Simulation summary

[r²SCAN] RbIF (I4/mmm), on the lattice of CsIF (remark: without LO-TO splitting): highest zone-center phonon frequency = 236 cm-1
[GGA-PBEsol] CsKAl2Pb2 (P4mm) (remark: without LO-TO splitting): highest zone-center phonon frequency = 245 cm-1
[HISS] tetragonal La4SnSe3 (I4/mmm) (remark: without LO-TO splitting): highest zone-center phonon frequency = 178 cm-1
[LDA] PdIn2 (Fm-3m) (remark: without LO-TO splitting): highest zone-center phonon frequency = 162 cm-1
[PBEsol+D3(BJ)] rhombohedral RbLi2As (R-3m) (remark: without LO-TO splitting): highest zone-center phonon frequency = 451 cm-1
[GGA-PBEsol] tetragonal SrCr2C2 (I4/mmm), (001)-plane biaxial strain: +1% (remark: without LO-TO splitting): highest zone-center phonon frequency = 622 cm-1
[HISS] orthorhombic Ti2Cr (Cmcm) (remark: without LO-TO splitting): highest zone-center phonon frequency = 337 cm-1
[GGA-PBEsol] orthorhombic Ge3O4 (Pbam) (remark: without LO-TO splitting): highest zone-center phonon frequency = 667 cm-1
[GGA-PBEsol] cubic NaCaCdSb (F-43m), at the lattice parameters of NaCaCdBi (remark: without LO-TO splitting): highest zone-center phonon frequency = 155 cm-1
[HSE06+D3] trigonal Li2HfBr6 (P-31m) (remark: without LO-TO splitting): highest zone-center phonon frequency = 272 cm-1
[r2SCAN+D3(BJ)-ATM] rhombohedral KInC2O6 (R-3) (remark: without LO-TO splitting): highest zone-center phonon frequency = 1418 cm-1
[GGA-PBEsol] cubic LaPdBi (F-43m) (remark: without LO-TO splitting): highest zone-center phonon frequency = 131 cm-1
[MACE-MPA-0 (machine-learned potential)] SnSi5 (C2/m) (remark: without LO-TO splitting): highest zone-center phonon frequency = 426 cm-1
[BLYP] SrCaBr2 (R-3m), +1.5% uniaxial strain along [1-100] (remark: without LO-TO splitting): highest zone-center phonon frequency = 169 cm-1
[r²SCAN] rhombohedral SrLaAsS (R3m), under +3.6% shear between [11-20] and [0001] (remark: without LO-TO splitting): highest zone-center phonon frequency = 214 cm-1
[r²SCAN] rhombohedral CdScAsSe (R3m) (remark: without LO-TO splitting): highest zone-center phonon frequency = 265 cm-1
[PET-OMAD-S (machine-learned potential)] tetragonal YAg2 (I4/mmm) (remark: without LO-TO splitting): highest zone-center phonon frequency = 177 cm-1
[BEEF-vdW] MnAl (P4/mmm), at 10 GPa (remark: without LO-TO splitting): highest zone-center phonon frequency = 376 cm-1
[HISS] tetragonal Ba4GeP (P4/mmm), under +5.4% shear between [110] and [001] (remark: without LO-TO splitting): highest zone-center phonon frequency = 194 cm-1
[GGA-PBEsol] tetragonal BaSr3Ni4Si4 (I4mm) (remark: without LO-TO splitting): highest zone-center phonon frequency = 361 cm-1
[GGA-PBEsol] PbCd2SeTe2 (Cm) (remark: without LO-TO splitting): highest zone-center phonon frequency = 180 cm-1
[SevenNet-0+D3(BJ) (machine-learned potential)] trigonal SrNiTeO6 (P312) (remark: without LO-TO splitting): highest zone-center phonon frequency = 632 cm-1
[MACE-MPA-0 (machine-learned potential)] tetragonal SrNiRuGe2 (I-4m2), (001)-plane biaxial strain: -3% (remark: without LO-TO splitting): highest zone-center phonon frequency = 239 cm-1
[GGA-PBEsol] Ti2CuPdAl2 (C2/m), on the lattice of Zr2CuPdAl2 (remark: without LO-TO splitting): highest zone-center phonon frequency = 424 cm-1
[r²SCAN] tetragonal LiAgGa2S4 (I-4) (remark: without LO-TO splitting): highest zone-center phonon frequency = 362 cm-1
[PET-MAD-S 1.6 (machine-learned potential)] tetragonal MgGa2GeN4 (I-42m) (remark: without LO-TO splitting): highest zone-center phonon frequency = 723 cm-1
[HSE] hexagonal Nb4Se3S (P-6m2), at 15 GPa (remark: without LO-TO splitting): highest zone-center phonon frequency = 421 cm-1
[GGA-PBEsol] cubic Pb2AlTaO6 (Fm-3m), (001)-plane biaxial strain: -2% (remark: without LO-TO splitting): highest zone-center phonon frequency = 864 cm-1
[GGA-PBEsol] tetragonal K2Li2SSe (P4mm) (remark: without LO-TO splitting): highest zone-center phonon frequency = 389 cm-1
[GGA-PBEsol] trigonal Pd9InSb2 (P-3m1), under +4.5% shear between [0001] and [1-100] (remark: without LO-TO splitting): highest zone-center phonon frequency = 211 cm-1
[GGA-PBEsol] cubic Cs2KAuF6 (Fm-3m) (remark: doubtful: the cells may be in different spin or electronic states, so their differences needn't come from the stated change; without LO-TO splitting): highest zone-center phonon frequency = 464 cm-1
[EAM (force field)] Zr4PdAu (Cmmm) (remark: without LO-TO splitting): highest zone-center phonon frequency = 182 cm-1